First-principles data

monoclinic BiSbO4 (P2/c)
functional: DFT-HSE06
calculated minimum direct band gap: 3.37 eV

RaMoO4 (I41/amd)
functional: DFT-r2SCAN
magnetic moment per atom: 0.00 Bohr magnetons per atom

orthorhombic LiMgSCl (Pmn2_1)
functional: DFT-r2SCAN
magnetic moment per atom: 0.00 Bohr magnetons per atom

NbBr2F2 (Immm)
functional: DFT-HSE06
calculated band gap Eg: 2.86 eV

orthorhombic Na2TeO4 (Imma)
functional: DFT-r2SCAN
magnetic moment per atom: 0.00 Bohr magnetons per atom

hexagonal SrPaN2 (P6_3/mmc)
functional: linear response in PBEsol
electron-phonon coupling strength: 0.30

tetragonal LiInSi2As4 (I-4)
functional: r2SCANh
calculated minimum direct band gap: 1.86 eV
density: 4.37 g/cc

monoclinic Ce3Y2O9 (C2), non-spin-polarized
functional: DFT-r2SCAN
calculated minimum direct band gap: 2.38 eV

CsCl-type KCl
functional: r2SCAN+rVV10
magnetic moment per atom: 0.00 Bohr magnetons per atom

Ga(NO2)(NO3)4 (C2)
functional: r2SCAN+D4
formation energy: -0.44 eV/atom

TiOBr2 (Imm2)
functional: r2SCAN+rVV10 with independent particles and HSE06's gap, at 589 nm
Δn at 589 nm (for hν < direct Eg): 0.213
n at 589 nm (for ħω < direct Eg): 2.39

hexagonal RbZnAs (P-6m2)
functional: DFT-r2SCAN
calculated band gap Eg: 0.64 eV

tetragonal LaOBr (P4/nmm)
functional: r2SCAN, of the electrons alone, at long wavelengths
index of refraction: 2.073
Δn: 0.076
expt.: LaOBr (tetragonal, P4/nmm): refractive index = 2 (Tb- or Tm-doped phosphor)

monoclinic CsScS3 (P2_1/c), temperature: 300
functional: Boltzmann equation in PET-MAD, on a structure that the potential relaxed and DFT didn't
κC/(κP + κC) at room temperature (phonon BTE, ML potential): 12 %
4-phonon scattering normalised by total scattering for heat-transporting modes at room temperature (phonon Boltzmann equation, MLFF): 13 %
phonon mean-free-path at a normalised accumulated thermal conductivity of 0.5 at room temperature (Peierls–Boltzmann equation, ML interatomic potential): 7.0 nm

trigonal SrMg2N2 (P-3m1)
functional: DFT-HSE06
calculated band gap Eg: 2.91 eV

tetragonal Cs2Na2H3F (P4/nmm)
functional: r2SCAN+rVV10
cell volume per atom: 21.0 Å³/atom